Computed values

With transition-state theory on HSE06-D3(BJ)//r²SCAN+rVV10 with a ωB97M-V cluster correction, we obtain for the reaction I* + H* → HI(g) (recombinative desorption) at the two atoms of one dimer (Si-I and Si-H) on otherwise chlorine-terminated Si(001)-2×1 surface (cell area 2.36 nm²) (remark: r2SCAN+rVV10 missed its lab check on barriers; the products lie above the transition state; the saddle may be that of another motion) a log10 of the rate constant of crossing the barrier in s⁻¹ (400 °C) of -4.4, a log10 of the rate constant of crossing the barrier in s⁻¹ (600 °C) of -0.2, a log10 of the rate constant of crossing the barrier in s⁻¹ (800 °C) of 2.5 and a log10 of the rate constant of crossing the barrier in s⁻¹ (1000 °C) of 4.3.
Calculations on an ordered monolayer of the carboxylic acid C13H23F3O2 (R-COOH → RCOO* + ½ H2, R = 12,12,12-trifluorododecyl) on bare Ta(110) substrate (4.35 molecules/nm², 1 per cell) with rev-vdW-DF2 (remark: a carboxylate has bent over, and binds through its carbon too) yield a number of gauche bonds in the tails of 0 per cell, a mean number of bonds to the surface of 9 per molecule, a mean bond length from the molecule's O to the surface's Ta of 2.32 Å and a mean bond length from the molecule's C to the surface's Ta of 2.50 Å.
Calculations on the etch step (*N)2(*NH)Ti(NH2) + HF(g) → (*N)2(*NH)TiF + NH3(g) (HF replacing NH2; Ti in place of the reacting Si atom) on β-Si3N4(0001) with 6.0 NH2 and 6.0 NH per nm² (1.50 nm² cell) with r²SCAN+rVV10 (remark: the saddle covers only a later part of the step; charges from the smooth valence density) yield a Bader charge of the reacting Ti atom at the transition state of 2.16 e, a Bader charge of the reacting N atom at the transition state of -1.31 e, a Bader charge of the reacting F atom at the transition state of -0.76 e and a Bader charge of the reacting H atom at the transition state of 0.47 e.
Calculations on As-site Cl in zinc-blende gallium(III) arsenide (defect charge of +2) with PBEsol (partly with r²SCAN force constants) + T-matrix (remark: not checked against measurements; the defect's scattering is probably a little low; a charged defect's resonance can depend on the cell's size) yield a lowest resonant phonon-scattering frequency (sharp or broad, from the scattering phase shifts) of 1.7 THz.
With r2SCAN, we obtain for an O atom (bonded to 1 In and 2 Ga; 3.23 Å from the defect) at an O vacancy holding two H (charge +2; as one H on metal and a hydroxyl; the missing O was bonded to 2 In and 2 Ga; nearest metals Ga at 1.9 Å, Ga at 2.4 Å, In at 2.5 Å, In at 3.0 Å and In at 3.4 Å) in amorphous 2:3:1 indium-gallium-zinc oxide (remark: such values missed their lab check; a learned potential made the glass) a quadrupole coupling C_Q of ¹⁷O of 5.42 MHz and a field-gradient asymmetry η of 0.63.
Calculations on interstitial Ti in Al2SbAs (space group P-4m2) (an ordered alloy) with r²SCAN+rVV10 (remark: the spin is unsure; a lower state may be missing) yield a unpaired electrons (charge +2) of 2, a unpaired electrons (charge +1) of 3, a local moment on the Ti atom (charge +2, in its PAW sphere) of 1.45 μB and a local moment on the Ti atom (charge +1, in its PAW sphere) of 1.81 μB.
With r²SCAN+rVV10, we obtain for a 2-atom Al cluster on α-cristobalite SiO2(101) with 2.4 OSiMe3 and 2.4 OH per nm² (lowest form found, unreacted with the surface) (remark: this method missed its lab check; may include a change of the surface itself; an atom lies within the surface; includes the cost of raising sunken adatoms to the surface) a binding energy per atom against isolated adatoms (positive if bound) of 0.33 eV and an energy to detach one atom as an isolated adatom of 0.66 eV.
Calculations on the etch step (*Ge)(*Si)GeH2 + H(g) → (*Si)GeH3 + *Ge• (H• breaking the Ge-Ge back bond; once the site has reacted with 1 H2) on Si$_{0.5}$Ge$_{0.5}$(100)-2×1 with one H saturating the dangling bond of each dimer atom (at a site with one Ge that starts bonded to H at 1.53, H at 1.54, Si at 2.39 and Ge at 2.43 Å, whose 2.43 Å bond breaks, 1.22 nm² cell) with RPBE//r²SCAN+rVV10 (remark: not checked against measurements; one random arrangement of the alloy) yield a reaction energy (from the separated reactants to the product) of -0.94 eV.
With HISS, we obtain for vanadium (V, which isn't a vacancy) on Si's site next to interstitial H in 4H-SiC (space group P63mc) (on the quasi-cubic site of Si, net spin 1 μB at charge +1 and 2 μB at charge 0) (remark: such barriers missed their lab check, and real ones can be far lower) a Marcus capture barrier (electron capture at charge +1) of 1.48 eV and a Marcus capture barrier (hole capture at charge 0) of 0.21 eV.
With HSE06 on r²SCAN geometries, we obtain for an H atom (of a hydroxyl; nearest O at 0.969 and 2.10 Å; its O has Zn at 2.07 Å (which has 5 O), Zn at 2.07 Å (5 O), Zn at 2.11 Å (4 O)) at interstitial H (charge -1; as a hydroxyl; nearest metals Zn at 2.4 Å, Zn at 2.5 Å, Zn at 2.6 Å, Zn at 2.6 Å and Zn at 2.8 Å) in amorphous gallium zinc oxide with an atomic Ga:Zn ratio of 1:5 (remark: such values missed their lab check, which had only other elements; a learned potential made the glass; it may ionize in a larger cell; metals trap two of the electrons, and in HSE06 such forms are almost never as stable as charge +1; includes a lasting rearrangement of the glass) a quadrupole coupling C_Q of ²H of 0.289 MHz and a field-gradient asymmetry η of 0.06.
Calculations on the reaction Ga(N2H4)2* + 3 F* → Ga vacancy + GaF3(N2H4)2(g) at a top Ga atom (originally bonded to 5 F) on GaF$_{3}$(01$\bar{1}$2), fivefold site (2.01 nm² supercell) with ωB97M-V//r²SCAN+rVV10 (remark: not checked against measurements; a state may be metastable) yield a desorption energy of the etch product of 5.90 eV.
Calculations on brittle cleavage parallel to the (111) crystallographic plane of aluminum antimonide (AlSb) (space group F$\bar{4}$3m, #216) (cut with steps, periodic cell with sides 8.73 and 8.73 Å and included angle 60°) with PBEsol on rescaled r²SCAN geometries (remark: not checked against measurements; the clean faces are a reconstruction, which may need heat to form; may depend on the slab's thickness) yield a relaxed work of separation (both faces together, for the lowest structure found in r2SCAN) of 1.45 J/m².
With LAK on r²SCAN geometries, we obtain for an O atom (bonded to 3 In at 2.08 to 2.33 Å) in amorphous In-Ga-Zn oxide (In:Ga:Zn = 4:1:1) (defect-free, quenched sample 7) (remark: such values missed their lab check; a learned potential made the glass) a quadrupole coupling C_Q of ¹⁷O of -2.20 MHz.
Calculations on gaseous CBrI2 (name: bromodiiodomethyl radical) with binary-encounter-Bethe (BEB) theory on G0W0 levels//ωB97X-D3(BJ) (remark: not checked against measurements) yield an electron-impact ionization rate coefficient (Maxwellian electrons, kT = 2 eV) of 9.4e-16 m³/s, an electron-impact ionization rate coefficient (Maxwellian electrons, kT = 3 eV) of 6.4e-15 m³/s, an electron-impact ionization rate coefficient (Maxwellian electrons, kT = 5 eV) of 3.5e-14 m³/s and an electron-impact ionization rate coefficient (Maxwellian electrons, kT = 10 eV) of 1.5e-13 m³/s.
With r2SCAN, we obtain for Cu on the Si site at the coincidence interface between tetragonal MoSi$_{2}$(110) and Ta-terminated TaN(0001) in the WC structure (solute substitution for Si at a distance of 1.4 Å from the interface plane, one solute per 0.71 nm², 4:9 surface-cell coincidence, 0.1° rotation, strain on TaN 2.8% and 2.5%) (remark: not checked against measurements; an idealized interface, with no sites tried inside the TaN) a segregation energy from a substitutional site in bulk MoSi2 (negative if bound) of -0.73 eV.
Calculations on an O vacancy in amorphous In-Ga oxide (In:Ga = 1:2) (180-atom sample no. 4) with HSE06 (relaxed in HSE06) (remark: a learned potential made the glass; not checked against measurements; corrected for the glass's own relaxation) yield a long-range migration barrier from the deepest site (charge +2) of 1.52 eV.
Calculations on B at the coincidence interface of Mo(110) with TiN(001) (one solute atom per 0.84 nm², matched at 12:10 surface cells, rotated by 26.2°, TiN strained by -1.9% and -4.1%) with r2SCAN (remark: this method missed its lab check; an idealized interface, with no sites tried inside the TiN; the fracture surfaces are metastable) yield a Rice-Wang change in the work of separation per solute atom (negative if embrittling) (solute on the TiN fracture surface) of 4.07 eV and a change in the work of separation per area (solute on the TiN fracture surface) of 0.77 J/m².
With ωB97X-D3(BJ), we obtain for the gas-phase protonolysis CoCl$_{2}$ + (CH$_{3}$)$_{3}$CNH$_{2}$ → Co((CH$_{3}$)$_{3}$CNH)Cl + HCl a Co-N distance (new bond in the first product) of 1.80 Å, a Co-N Mayer bond order (new bond in the first product) of 1.04, a Hirshfeld charge on the Co in the first product of 0.41 e, a H-Cl distance (new bond in the second product) of 1.28 Å and a H-Cl Mayer bond order (new bond in the second product) of 0.99.
Calculations on the reaction AlH2I* → AlH2* + I* on Al/Cu-terminated θ-CuAl2(101) with r²SCAN+rVV10//rev-vdW-DF2 (remark: the same calculation in rev-vdW-DF2 missed its lab check; the saddle has no imaginary mode on a rigid slab; the top lies below the separated reactants or products) yield an activation barrier from the adsorbed reactant of -0.10 eV and an energy of the transition state relative to the gas-phase reactant of -1.92 eV.
Calculations on gaseous CrO2Br2 (name: dibromodioxochromium) with B2GP-PLYP-D3(BJ)//ωB97X-D3(BJ) (remark: not checked against measurements; the double hybrid and the other functionals disagree; spin-contaminated; this method's vertical and adiabatic electronic energies are in an impossible order, so at least one is poor) yield a vertical ionization energy of 11.65 eV, an adiabatic ionization energy (the cation is rearranged) of 13.35 eV, a vertical electron affinity of 1.54 eV and an adiabatic electron affinity of 1.23 eV.
With PBE0-D3(BJ) on r²SCAN+rVV10 geometries, we obtain for the reaction Si-C + CH3OH → Si-OCH3 + H-C of one molecule with one Si-C bond in amorphous SiBCN network in which 8% of the atoms are hydrogen (simulation cell Si$_{28}$B$_{24}$N$_{54}$C$_{8}$H$_{10}$) (for one representative 1.9 Å Si–C bond, attacked Si coordinated by 3 N and 1 C, leaving C by 2 B and 2 Si, at 99°, 107° and 119° to the breaking bond) (remark: the same calculation in r2SCAN+rVV10 missed its lab check on reaction energies; the glass is a bond-switching model; this glass's gap and easiest reactions may be those of defects) a reaction energy (from the free gas and the empty glass, negative if favourable) of 4.02 eV.
With LAK on r²SCAN geometries, we obtain for an O atom (bonded to 3 In and 1 Ga at 1.88 to 2.35 Å) in amorphous 3:2:1 indium-gallium-zinc oxide (sample 6, generated by quenching, no defect introduced) (remark: such values missed their lab check; a learned potential made the glass) a quadrupole coupling C_Q of ¹⁷O of 2.62 MHz.
With G0W0@ωB97X-D3(BJ)//ωB97X-D3(BJ), we obtain for gaseous BEt2Cl (name: chlorodiethylborane) (remark: not checked against measurements) a binding energy of occupied level 12 (counted from the highest, with levels of like energy grouped) of 20.7 eV, a binding energy of occupied level 13 (counted from the highest, with levels of like energy grouped) of 24.2 eV and a binding energy of occupied level 14 (counted from the highest, with levels of like energy grouped) of 25.4 eV.
Calculations on the ligand transfer F* + TiCl4 → Cl* + TiFCl3, which hands Cl to a top Sn atom (originally bonded to 5 O and 1 F) on fluorinated rutile SnO$_{2}$ (110) facet with 9.3 × 10¹⁴ F atoms/cm² (1.29 nm² supercell) with r²SCAN+rVV10 (remark: this method missed its lab check on barriers; a higher saddle may lie on the way; a more strongly bound state lies off this path; sensitive to the slab's thickness) yield an overall barrier (largest rise from any state to a later one, desorption included) of 0.51 eV.